Computed values

substitutional Sn on an Ga site near the amorphous Al$_{2}$O$_{3}$/amorphous InGa$_{3}$Zn$_{2}$O$_{8}$ interface (6.3 Å deep in a-InGa$_{3}$Zn$_{2}$O$_{8}$, measured from interface 1) was studied in r²SCAN (remark: one site in one model; shallow levels aren't counted), where its thermodynamically stable charge state for all Fermi levels in the gap of amorphous InGa$_{3}$Zn$_{2}$O$_{8}$ equals 1 e.
Within HISS, V_O–F complex near the a-HfO$_{2}$/a-InGa$_{3}$Zn$_{2}$O$_{8}$ interface (0.7 Å deep in a-InGa$_{3}$Zn$_{2}$O$_{8}$, measured from interface 1) (remark: one site in one model; shallow levels aren't counted) is found to have a thermodynamically stable charge state for all Fermi levels in the gap of amorphous InGa$_{3}$Zn$_{2}$O$_{8}$ of 1 e.